Computed values

With r2SCAN+rVV10, we obtain for a t-ZrO2 (112) slab in vacuum (P42/nmc, 8 cation layers) (hkl for a 3.6 × 3.6 × 5.2 Å cell, ε_biax = +1.5%, bare) (remark: not checked against measurements; it may have no barrier to the lower form; only metastable) an in-plane polar displacement of cations relative to anions at the film centre (magnitude) of 0.055 Å and a magnitude of the out-of-plane cation–anion polar displacement at the film center of 0.000 Å. Calculations on an unsupported (01-12) slab of corundum-type α-Al2O3 (space group R-3c) containing 5 cation layers (Miller indices referred to a 4.8 × 4.8 × 13.0 Å cell, clean surface) with r2SCAN+rVV10 (remark: not checked against measurements) yield an in-plane polar displacement of cations relative to anions at the film centre (magnitude) of 0.018 Å and a magnitude of the out-of-plane cation–anion polar displacement at the film center of 0.018 Å. Calculations on an m-Hf0.5Zr0.5O2 (010) slab in vacuum (P21/c, 6 cation layers) (Hf/Zr alternating plane by plane, lateral cell relaxed, areas of the unrelaxed cut, unpassivated) with r2SCAN+rVV10 (remark: not checked against measurements) yield an in-plane polar displacement of cations relative to anions at the film centre (magnitude) of 0.042 Å and a magnitude of the out-of-plane cation–anion polar displacement at the film center of 0.005 Å. Calculations on an unsupported (001) nanosheet comprising 5 cationic layers of orthorhombic Pbcn-HfO2 (Miller indices referred to a 4.9 × 5.7 × 5.2 Å cell, clean surface) with r2SCAN+rVV10 (remark: not checked against measurements) yield an in-plane polar displacement of cations relative to anions at the film centre (magnitude) of 0.029 Å and a magnitude of the out-of-plane cation–anion polar displacement at the film center of 0.000 Å.